Calculated properties

Compound & System & Method & Remark & Adsorption energy, negative when adsorption is favourable [eV] \\
\hline
SiF$_{4}$ bound to hydroxylated α-Al$_{2}$O$_{3}$(0001), areal density of bridging OH 15.3/nm² & not dissociated, surface concentration 0.73E14 cm-2 & ωB97M-V//r²SCAN+rVV10 & not checked against measurements; a bond of the surface opens & -0.74 \\
ZrCl$_{4}$ on non-crystalline SiO$_{2}$ with 4.1 F per nm² & not dissociated, surface concentration 0.69E14 cm-2 & r²SCAN+rVV10 & not checked against measurements; one small patch, and a learned potential made the glass; the surface is metastable, as it has a lower form & -0.64 \\